First-principles data

We ran hybrid DFT (HSE06) on a Zn–Ga defect pair (Zn$_{\mathrm{Sn}}$–Ga$_{\mathrm{Sn}}$) in rutile SnO$_{2}$ (charge -2, spin 1/2, about Cs symmetry, nucleus: Sn with 6 O at 2.01 to 2.09 Å, 4.74 Å from the atom with the most spin) (remark: the isotropic part lacks core polarization) and found that its principal ¹¹⁹Sn hyperfine value (smallest in size) is 17.8 MHz, its principal ¹¹⁹Sn hyperfine value (middle in size) is 17.8 MHz and its principal ¹¹⁹Sn hyperfine value (largest in size) is 19.1 MHz.